DFT results

DD-PBE0 on HSE06 geometries predicts that interstitial Ti in zinc-blende GaAs in F-43m (charge +1, spin 3/2, about Td symmetry, nucleus: As with 4 Ga at 2.39 to 2.46 Å, 5.02 Å from the atom with the most spin, mean of 4 alike) has a ⁷⁵As NQCC of 36.0 MHz and an atomic spin population (Voronoi partitioning) of -0.002 electrons.